First-principles data

4H-CSi, substitutional copper on the carbon site, 4H polytype, quasi-cubic (k) C site, neutral, 3 unpaired electrons, 1e20 defects/cm³, averaged over directions by r²SCAN + T-matrix and Boltzmann transport (remark: this method missed its lab check; leaves out scattering by the defect's spin or reorientation) => loss of lattice thermal conductivity (LTC) at room temperature 60 %, increase in inverse thermal conductivity at room temperature 3.5 m K/kW
AlN, substitutional iridium on the aluminum site, charge +2, no free-carrier scattering, 1e20 defects/cm³, averaged over directions by r²SCAN + T-matrix and Boltzmann transport (remark: this method missed its lab check on dopants that give free carriers; the defect's scattering is probably a little low) => loss of lattice thermal conductivity (LTC) at room temperature 71 %, increase in inverse thermal conductivity at room temperature 7.1 m K/kW